Computed values

[HISS] baddeleyite-type hafnium(IV) oxide, H at an interstitial site neighboring H at an interstitial site, net spin 0 μB at charge 0 and 1 μB at charge -1 (remark: one charge is never the lowest (negative U); this method missed its lab check): transition level ε(0/−1) measured from the VBM = 6.33 eV, transition level ε(0/−1) measured down from the CBM = 0.25 eV
[HSE06] Al₂O₃-covered, indium-terminated InP(001), Al atom (bonded to 4 O at 1.71 to 1.80 Å; 1.5 Å into the amorphous Al2O3 from the interface) in a stack (remark: one small model of the interface): ground-state IAO charge of Al = 1.32 e
[r2SCAN+rVV10] bare C54-TiSi2(001), H2O adsorbed on a full inhibitor layer of (dimethylamino)trimethylsilane (bound by SiMe3(NMe2) → SiC3H9* + C2H6N*; 1.3 per nm²), 1.57 nm² cell (remark: the slab has a lower form): nearest-neighbour distance from the molecule's O to surface Ti = 2.25 Å
[RPBE] Mo self-diffusion in bulk bcc Mo (remark: the same calculation in r2SCAN missed its lab check): migration barrier of the Mo vacancy = 1.19 eV, migration barrier of the Mo self-interstitial = 0.04 eV
[r2SCAN + Boltzmann transport] CaCo₂Si₂ in I4/mmm (remark: this method missed its lab check): electrical resistivity due to phonon scattering at 295 K, current along a = 13.9 μΩ·cm, electron-phonon resistivity at 295 K along [001] = 8.27 μΩ·cm, direction-averaged phonon-limited resistivity at 295 K = 11.3 μΩ·cm
[transition-state theory on ωB97M-V//r2SCAN+rVV10] methylated a-SiO₂ representing SiOCH, with surface densities of 2.8 nm⁻² for Si-CH₃ and 1.4 nm⁻² for OH, reaction O-H* + Si(OH)(OtBu)3 → O-Si(OH)(OtBu)2* + tBuOH (Si(OH)(OtBu)3 = tris(tert-butoxy)(hydroxy)silane), 1.45 nm² cell, gas at 10 Pa (remark: r2SCAN+rVV10 missed its lab check on sticking probabilities; one patch of a glass that a learned potential made; the slab may have a lower form): Arrhenius activation energy of the surface reaction starting from the adsorbed state at 250 °C = 1.15 eV, common logarithm of the forward reaction rate coefficient (per second, from the adsorbed state) at 250 °C = 0.7, common logarithm of the rate coefficient for the reverse process (per second) at 250 °C = 0.2, log10 γ (γ = reaction probability per collision) at 250 °C = -9.2
[PBE0-D3(BJ)//ωB97X-D3(BJ)] the gas-phase dissociation WOF → WF + O (remark: not checked against measurements): dissociation energy at 0 K = 7.53 eV
[r2SCAN+rVV10//PBE0-D3(BJ)] gas-phase reaction CHCF → CHC + F (remark: not checked against measurements): 298 K enthalpy of reaction = 542.6 kJ/mol
[ωB97M-V//r2SCAN+rVV10] TiCl4 adsorbed on 4H-SiC(0001), with one OH on each top Si atom, coverage 1.02 per nm², intact (remark: not checked against measurements; an idealized termination): energy of adsorption, negative when adsorption is favorable = -0.44 eV
[LDA] polar orthorhombic (Pca21) HfO₂ with Be on 3.12% of the cation sites and compensating vacancies on 1.56% of the O sites, (111) film at 0% biaxial strain, one quasi-random Hf31BeO63 cell (remark: not checked against measurements): lattice constant a = 5.189 Å, unit-cell parameter b = 4.989 Å, unit-cell dimension along the c axis = 4.978 Å
[r2SCAN on HSE06 geometries] sapphire (aluminum(III) oxide), N at an interstitial site, charge +1, spin 1, about C1 symmetry, nucleus: N with 1 O at 1.26 Å and 2 Al at 1.90 to 2.15 Å, part of the defect and with the most spin (remark: a lower, rearranged state exists; the ground state is unsure): e²Qq/h (¹⁴N) = 2.70 MHz, ∫(ρ↑ − ρ↓) dV over the atom's Voronoi cell = 1.114 electrons
[ωB97M-V without VV10//ωB97X-D3(BJ)] gaseous Hf(vinyl)4, name: tetravinylhafnium (remark: not checked against measurements): rotationally averaged electronic polarisability in the static limit = 20.7 Å3
[ωB97M-V//ωB97X-D3(BJ)] pre-reactive complex for WCl₅ + Si(OH)(NH₂)₃ → W(OSi(NH₂)₃)Cl₄ + HCl (gas phase), doublet; second reactant: a molecular model of a silanol on nitride; surface modeled: silicon nitride (remark: not checked against measurements; strong spin-orbit coupling is left out): enthalpy relative to the separated reactants at 298 K = -129.8 kJ/mol
[r2SCAN + spin-orbit coupling] MnP-type rhodium monoarsenide, r2SCAN structure, axes b < a < c: ρλ along the a axis at constant λ = 29.7 ×10⁻¹⁶ Ω m², (ρ₀λ)_b, constant mean free path = 21.4 ×10⁻¹⁶ Ω m², product of bulk resistivity and electron mean free path for current along c, with constant mean free path = 16.7 ×10⁻¹⁶ Ω m², product of bulk resistivity and electron mean free path ρ_0λ (constant λ, conductivity averaged over directions) = 21.4 ×10⁻¹⁶ Ω m²
[r2SCAN with HSE06 band edges] t-zirconium(IV) oxide, Ni at an interstitial site (remark: a lower state may be missing; less sure for a partly filled d or f shell; an unsure finite-size correction; a charge may not be stable; the host's gap may be too narrow): transition level ε(+4/+3) measured from the VBM = 1.68 eV, transition level ε(+4/+3) measured down from the CBM = 4.03 eV
[transition-state theory on rev-vdW-DF2//r2SCAN+rVV10 (no better than guessing on published processes)] bare TiN(100) surface relative to an amorphous Si₃N₄ surface with NH₂ and NH densities of 4.3 and 4.3 nm⁻², initial uptake of tricarbonyl(trimethylenemethane)ruthenium after the inhibitor butylamine (100 Pa; a full layer wherever it stays), precursor at 10 Pa (remark: this method missed its lab check on sticking probabilities; first steps on ideal surfaces, not a film's selectivity; one patch of a glass that a learned potential made; the limits are for a further step that takes 1 s or no time; the slab has a lower form; this approach missed its lab check on selectivity; uptake on Si3N4 is rough; uptake on TiN(100) may be too low): lower bound of log10 of the TiN(100)-to-Si₃N₄ uptake-rate ratio at 150 °C = -41.9, lower bound of log10 of the TiN(100)-to-Si₃N₄ uptake-rate ratio at 250 °C = -34.3, lower bound of log10 of the TiN(100)-to-Si₃N₄ uptake-rate ratio at 350 °C = -29.1, upper bound on log10(r_TiN(100)/r_Si₃N₄) at 150 °C = -36.8, upper bound on log10(r_TiN(100)/r_Si₃N₄) at 250 °C = -28.8, upper bound on log10(r_TiN(100)/r_Si₃N₄) at 350 °C = -24.5
[B3LYP-D4/C-PCM with no outer waters] aqueous C7H4NO4⁻, singlet, protonated at ring N; ligand, in any protonation state: dipicolinate: r(N–H) for the most positive H = 1.030 Å, zero-point energy (ZPE) = 278.2 kJ/mol
[ωB97M-V/SMD//B3LYP-D4] first transition state for Si-N bond cleavage in the silicon nitride cluster model SiF₃-NHSiH₃ by H₃PO₄ in water, 3 further explicit waters, etchant at 1 mol/L, associative path; at this point: Si-O forms: Si-N Wiberg bond order (bond to the leaving group) = 0.85, IAO charge on the central Si atom = 2.01 e, partial charge on the leaving nitrogen from intrinsic atomic orbital analysis = -1.20 e, forming-bond Si–O Wiberg index = 0.20
[LAK on r2SCAN geometries] amorphous InGaZnO4, In atom (with a share of the trapped electrons; neighbours O at 2.15, 2.18, 2.25 and 2.29 Å; nearest metal In at 2.82 Å; 4.57 Å from the defect) at interstitial H (charge -1; as a hydroxyl; nearest metals In at 2.5 Å, In at 2.5 Å, In at 2.6 Å, Zn at 2.9 Å and Ga at 3.1 Å) (remark: such values missed their lab check, which had only other elements; a learned potential made the glass; metals trap two of the electrons, and in HSE06 such forms are almost never as stable as charge +1; includes a lasting rearrangement of the glass): QCC C_Q for In-115 = -176 MHz, η_Q = 0.40
[ωB97X-D3(BJ)] gaseous GeCpCl3⁺, doublet, cation of: trichloro(cyclopentadienyl)germane: Ge Hirshfeld charge = 0.45 e, sum of Hirshfeld atomic charges over the C5H5 ligand = 0.72 e, charge on each chlorine atom by Hirshfeld partitioning = -0.05 e, Hirshfeld spin population on the Ge atom = 0.01, total Hirshfeld spin population of the C5H5 fragment = 0.97, Hirshfeld spin population on each Cl atom = 0.00
[a mean-field microkinetic model on RPBE//rev-vdW-DF2 (worse than guessing on published processes)] IrCp(CO)2/H₂O₂ thermal ALD process for Ir on Ir(111), doses: 10 Pa for 2 s then 100 Pa for 10 s, with 5 s purges (remark: this model missed its lab check; the precursor already loosens a ligand as it lands; the model has no sink for the precursor's carbon, so any that stays limits growth; etching, with solid C favoured; that may be false, as this functional puts deposition too far uphill; not yet steady; etching may be this functional's error): net Ir loading per cycle at T = 100 °C = -0.30 atoms/nm²
[ωB97X-D3(BJ)] transition state of the gas-phase silylation Al(CH3CH(CH3)O)(CH3)2 + SiH4 → Al(CH3CH(CH3)O)(SiH3)(CH3) + CH4, singlet path: length of the breaking Al–C bond = 2.11 Å, Al-C Mayer bond order (breaking bond) = 0.67, length of the breaking H–Si bond = 1.89 Å, H-Si Mayer bond order (breaking bond) = 0.37, r(Al–Si) for the bond being formed = 2.63 Å, Mayer bond order (MBO) of the Al–Si bond being formed = 0.45
[scalar-relativistic PBE0] Fe + Bi system (two neutral atoms in free space), lowest electronic state found, head-on collision, by centre-of-mass energy (remark: not checked against measurements; lacks spin-orbit coupling, which matters here): closest-approach distance at 1 eV = 2.005 Å, closest-approach distance at 3 eV = 1.886 Å, closest-approach distance at 10 eV = 1.680 Å, closest-approach distance at 30 eV = 1.441 Å, closest-approach distance at 100 eV = 1.157 Å, closest-approach distance at 300 eV = 0.904 Å
[optB86b-vdW] anti-aligned HfS₂ bilayer with a lateral offset midway between those of AbC AcB and AbC BaC stacking, at +4% biaxial strain, sites lettered from the bottom, anions in capitals (remark: not checked against measurements; sensitive to the choice of valence shells): energy difference relative to the AbC AcB stacking configuration = 13.05 meV per unit cell, vertical distance between the nearest atomic planes of adjacent layers = 3.127 Å